Within hybrid DFT (HSE06), Li2Mg2GaAlN4 (P2_1, #4) is found to have a computed smallest direct gap of 4.05 eV and a computed Eg (with SOC) of 4.05 eV.
CoNi3Be5 (Cmmm) was studied in DFT (r2SCAN), where its density equals 6.07 g/cm³, its energy relative to the most stable decomposition products equals 7 meV/atom, its crystal binding energy relative to isolated atoms equals 4.58 eV atom⁻¹ and its electronic DOS g(EF) equals 0.24 per eV per atom.
Within Boltzmann equation in PET-MAD, on a structure that the potential relaxed and DFT didn't, MgBe3Se4 (P-43m, #215) (temperature: 300) is found to have a relative weight of the Wigner coherence term in κ_lat at 300 K (BTE with an ML interatomic potential) of 0.97 %, a MLIP-BTE ratio of four-phonon to total scattering for heat-conducting modes at T = 300 K of 7.0 %, a MLIP-BTE mean free path Λ50 at 50% thermal conductivity accumulation at 300 K of 103.0 nm, a BTE-calculated a-axis lattice thermal conductivity κL at T = 300 K using a machine learning potential (MLP) of 30.82 W/m-K, a κph,b (300 K, MLIP + BTE) of 30.82 W/m-K and a κL along c at 300 K (MLIP-BTE) of 30.82 W/m-K.
Within r2SCAN+rVV10, TlBi (P2_1/m, #11) is found to have an energy relative to the most stable decomposition products of 27 meV/atom and an electronic DOS g(EF) of 0.46 per eV per atom.